Within v2-sregTM, trigonal MgYPt<sub>2</sub>Si<sub>2</sub>(11-20) [P-3m1] (d<sub>slab</sub> = 6.3 Å) (remark: doubtful) is found to have a density of states within about 0.2 eV of the Fermi level of 0.583 states/eV per atom.
tetragonal Ti<sub>3</sub>Ru<sub>2</sub>Au(110) [P4/mmm] (d<sub>slab</sub> = 8.6 Å) was studied in vdW-DF2, where its density of states within about 0.2 eV of the Fermi level equals 0.985 states/eV per atom.